Simulation summary

the reaction SiH3N(CH3)2* → N(CH3)2* + SiH3* on Si-terminated PtSi(011) (axes b < a < c) / rev-vdW-DF2 / stretched N-Si bond length in the TS geometry (bond breaking) 2.02 Å / imaginary frequency of the transition state (magnitude, rigid slab) 162 cm⁻¹ / q_ads(TS), net Bader charge -0.22 e / ZPE(TS) − ZPE(reactant state) -0.05 eV
fragmentation of Ni(111)-bound SiN(C(CH3)(NCH3))(CH3) into adsorbed atomic silicon and adsorbed N,N'-dimethylacetamidinate (Me-amd), Me-amd: N,N'-dimethylacetamidinate / rev-vdW-DF2 / stretched N-Si bond length in the TS geometry (bond breaking) 2.38 Å / imaginary frequency of the transition state (magnitude, rigid slab) 132 cm⁻¹ / q_ads(TS), net Bader charge 0.21 e / ZPE(TS) − ZPE(reactant state) -0.04 eV
fragmentation of adsorbed SiF3N(CH3)2 into N(CH3)2 and SiF3 adspecies on Si-terminated TiSi2(111), Strukturbericht C54 / rev-vdW-DF2 (remark: the barrier may be too low, as DFT didn't follow the whole path; DFT didn't follow the whole path) / stretched N-Si bond length in the TS geometry (bond breaking) 2.46 Å / imaginary frequency of the transition state (magnitude, rigid slab) 16 cm⁻¹ / q_ads(TS), net Bader charge -0.97 e / ZPE(TS) − ZPE(reactant state) -0.04 eV
the reaction SiN(CH3)2* + H* → HN(CH3)2* + Si* on Mo/Si-terminated tetragonal MoSi2(110) / rev-vdW-DF2 / stretched N-Si bond length in the TS geometry (bond breaking) 2.05 Å / r(N···H) of the newly forming bond in the transition structure 1.38 Å / imaginary frequency of the transition state (magnitude, rigid slab) 1118 cm⁻¹ / q_ads(TS), net Bader charge -0.04 e / ZPE(TS) − ZPE(reactant state) -0.01 eV
fragmentation of adsorbed SiF3N(CH3)2 into N(CH3)2 and SiF3 adspecies on Si-terminated TaSi2(10-12) / rev-vdW-DF2 / stretched N-Si bond length in the TS geometry (bond breaking) 1.90 Å / imaginary frequency of the transition state (magnitude, rigid slab) 63 cm⁻¹ / q_ads(TS), net Bader charge -0.50 e / ZPE(TS) − ZPE(reactant state) -0.02 eV
fragmentation of Cu(111)-bound SiN(C(CH3)(NCH3))(CH3) into adsorbed atomic silicon and adsorbed N,N'-dimethylacetamidinate (Me-amd), Me-amd: N,N'-dimethylacetamidinate / rev-vdW-DF2 / stretched N-Si bond length in the TS geometry (bond breaking) 2.79 Å / imaginary frequency of the transition state (magnitude, rigid slab) 78 cm⁻¹ / q_ads(TS), net Bader charge -0.11 e / ZPE(TS) − ZPE(reactant state) -0.05 eV
dissociation of SiIN(C(CH3)(NCH(CH3)2))(CH(CH3)2)* into iPr-amd* and SiI* on Si-terminated NiSi2(111), iPr-amd: N,N'-diisopropylacetamidinate / rev-vdW-DF2 (remark: the surface itself rearranges; a lower path, on which other bonds change too, may exist) / stretched N-Si bond length in the TS geometry (bond breaking) 2.62 Å / imaginary frequency of the transition state (magnitude, rigid slab) 111 cm⁻¹ / q_ads(TS), net Bader charge -0.68 e / ZPE(TS) − ZPE(reactant state) -0.05 eV
the reaction SiHN(CH3)2* → N(CH3)2* + SiH* on Ni-terminated δ-Ni2Si(100) (axes b < a < c) / rev-vdW-DF2 / stretched N-Si bond length in the TS geometry (bond breaking) 2.86 Å / imaginary frequency of the transition state (magnitude, rigid slab) 184 cm⁻¹ / q_ads(TS), net Bader charge -0.33 e / ZPE(TS) − ZPE(reactant state) -0.05 eV
cleavage of SiFN(CH3)2* into N(CH3)2* and SiF* on IrSi(011) terminated by Si (axis convention b < a < c) / rev-vdW-DF2 / stretched N-Si bond length in the TS geometry (bond breaking) 2.65 Å / imaginary frequency of the transition state (magnitude, rigid slab) 152 cm⁻¹ / q_ads(TS), net Bader charge 0.15 e / ZPE(TS) − ZPE(reactant state) -0.06 eV
SiF3N(CH3)2* → N(CH3)2* + SiF3* on Si-terminated tetragonal WSi2(112) / rev-vdW-DF2 / stretched N-Si bond length in the TS geometry (bond breaking) 1.92 Å / imaginary frequency of the transition state (magnitude, rigid slab) 86 cm⁻¹ / q_ads(TS), net Bader charge -0.37 e / ZPE(TS) − ZPE(reactant state) -0.01 eV
SiN(CH3)2* dissociation to N(CH3)2* and Si* on NiSi(111) with mixed Ni/Si termination / rev-vdW-DF2 / stretched N-Si bond length in the TS geometry (bond breaking) 2.76 Å / imaginary frequency of the transition state (magnitude, rigid slab) 123 cm⁻¹ / q_ads(TS), net Bader charge -0.45 e / ZPE(TS) − ZPE(reactant state) -0.05 eV
SiI2N(C(CH3)(NCH3))(CH3)* → Me-amd* + SiI2* on the Si-terminated CoSi2(111) surface, Me-amd: N,N'-dimethylacetamidinate / rev-vdW-DF2 / stretched N-Si bond length in the TS geometry (bond breaking) 2.44 Å / imaginary frequency of the transition state (magnitude, rigid slab) 114 cm⁻¹ / q_ads(TS), net Bader charge -0.52 e / ZPE(TS) − ZPE(reactant state) -0.02 eV
cleavage of adsorbed SiCl2N(C(CH3)(NCH3))(CH3) into surface-bound N,N'-dimethylacetamidinate and SiCl2 on the silicon-terminated (011) face of MnP-type RhSi (axes chosen so that b < a < c), Me-amd: N,N'-dimethylacetamidinate / rev-vdW-DF2 / stretched N-Si bond length in the TS geometry (bond breaking) 2.20 Å / imaginary frequency of the transition state (magnitude, rigid slab) 117 cm⁻¹ / q_ads(TS), net Bader charge -0.38 e / ZPE(TS) − ZPE(reactant state) -0.03 eV
the reaction SiH2N(C(CH3)(NCH3))(CH3)* → Me-amd* + SiH2* on Sc/Si-terminated ScSi(010) (axes c < a < b), Me-amd: N,N'-dimethylacetamidinate / rev-vdW-DF2 (remark: the program warned about an electronic state) / stretched N-Si bond length in the TS geometry (bond breaking) 2.26 Å / imaginary frequency of the transition state (magnitude, rigid slab) 180 cm⁻¹ / q_ads(TS), net Bader charge -1.12 e / ZPE(TS) − ZPE(reactant state) -0.02 eV
the reaction SiI2N(C(CH3)(NCH3))(CH3)* → Me-amd* + SiI2* on Ru/Si-terminated CsCl-type RuSi(110), Me-amd: N,N'-dimethylacetamidinate / rev-vdW-DF2 (remark: further bonds break past the saddle) / stretched N-Si bond length in the TS geometry (bond breaking) 2.73 Å / imaginary frequency of the transition state (magnitude, rigid slab) 88 cm⁻¹ / q_ads(TS), net Bader charge -0.48 e / ZPE(TS) − ZPE(reactant state) -0.02 eV
reaction Si(CH3)2(N(C(CH3)(NCH3))(CH3))* → Me-amd* + Si(CH3)2* on Ru(0001), Me-amd: N,N'-dimethylacetamidinate / rev-vdW-DF2 / stretched N-Si bond length in the TS geometry (bond breaking) 2.41 Å / imaginary frequency of the transition state (magnitude, rigid slab) 128 cm⁻¹ / q_ads(TS), net Bader charge -0.01 e / ZPE(TS) − ZPE(reactant state) -0.04 eV